Calculated properties

r2SCAN+rVV10 run on CuAsF5 (C2/c) finished: net magnetic moment = 0.0 μB per atom
r2SCAN meta-GGA run on Co3La4Ge8 (Pmm2) finished: net magnetic moment = 0.0 μB per atom
r2SCAN meta-GGA run on Ni3FeB2 (Fmm2) finished: net magnetic moment = 0.5 μB per atom
r2SCAN meta-GGA run on AlRuFeCr (Imm2) finished: net magnetic moment = 0.0 μB per atom
r2SCAN meta-GGA run on RhNi2Sc (P4/mmm) finished: net magnetic moment = 0.3 μB per atom
r2SCAN meta-GGA run on CrCu4S4 (I-42m) finished: net magnetic moment = 0.2 μB per atom
r2SCAN meta-GGA run on Nb3Sr4O10 (I4/mmm) finished: net magnetic moment = 0.0 μB per atom
r2SCAN+U run on Li4Ni3Mn3Te2O16 (Cm) finished: net magnetic moment = 0.2 μB per atom
r2SCAN+U+rVV10 run on V3SI3Br4 (Cm) finished: net magnetic moment = 0.5 μB per atom
r2SCAN meta-GGA run on Cu2MgBa6 (Immm) finished: net magnetic moment = 0.0 μB per atom
r2SCAN meta-GGA run on Ti2CrCoIr2Ga2 (P-4m2) finished: net magnetic moment = 0.1 μB per atom
r2SCAN meta-GGA run on Mn4RbS8 (R-3m) finished: net magnetic moment = 0.4 μB per atom
r2SCAN+U run on Pb8MnSi6O21 (R-3c) finished: net magnetic moment = 0.1 μB per atom
r2SCAN meta-GGA run on NiCo3Mn4 (P4/mmm) finished: net magnetic moment = 2.1 μB per atom
r2SCAN+U run on Cr4Gd3LaO12 (Pm) finished: net magnetic moment = 0.3 μB per atom
r2SCAN meta-GGA run on Zn2TiHf3 (P4mm) finished: net magnetic moment = 0.0 μB per atom
r2SCAN+U run on Sr3Fe2IrO9 (P-3m1) finished: net magnetic moment = 0.0 μB per atom
r2SCAN meta-GGA run on AuPd2IrBa6 (R3) finished: net magnetic moment = 0.0 μB per atom
r2SCAN meta-GGA run on MnLa2BaN4 (Cmcm) finished: net magnetic moment = 0.0 μB per atom
r2SCAN meta-GGA run on EuPtH6 (R-3m) finished: net magnetic moment = 0.9 μB per atom
r2SCAN meta-GGA run on MnCrAs (P4/nmm) finished: net magnetic moment = 0.0 μB per atom
r2SCAN+U run on CrTi3V2(PO4)6 (R3) finished: net magnetic moment = 0.1 μB per atom
r2SCAN meta-GGA run on Mg3NaRb4F12 (Im-3m) finished: net magnetic moment = 0.1 μB per atom
r2SCAN+U run on RbMnPuBr6 (P-31c) finished: net magnetic moment = 0.0 μB per atom
r2SCAN+U run on Na2Co2TeO6 (C2/m) finished: net magnetic moment = 0.0 μB per atom
r2SCAN meta-GGA run on Ni2VP2 (P-3m1) finished: net magnetic moment = 0.0 μB per atom
r2SCAN meta-GGA run on Yb5Ge3 (P63/mcm) finished: net magnetic moment = 0.2 μB per atom
r2SCAN+U run on CrSc2SbO8 (Cmmm) finished: net magnetic moment = 0.1 μB per atom
r2SCAN meta-GGA run on ZnRh3Mn2 (Cmmm) finished: net magnetic moment = 0.0 μB per atom
r2SCAN+U run on CuMnWO6 (P42nm) finished: net magnetic moment = 0.0 μB per atom
r2SCAN meta-GGA run on Fe3Mg2As (R-3m) finished: net magnetic moment = 0.0 μB per atom
r2SCAN meta-GGA run on Sc3Se (Cmcm) finished: net magnetic moment = 0.0 μB per atom